compound & space group & case & method & remark & conduction-band effective mass [m₀] \\
\hline
LaInS2 & R-3m, #166 & - & r²SCAN & doubtful & 1.72 \\
paraelectric barium monoaluminate & - & under uniaxial strain of +2.4% in the [0001] direction & r²SCAN & - & 0.45 \\
Zr2Pt2GaBi & I-42d & - & r2SCAN+D3(BJ)-ATM & - & 0.84 \\
LaYSiN2O2 & P3m1, #156 & - & GGA-PBEsol & - & 0.40 \\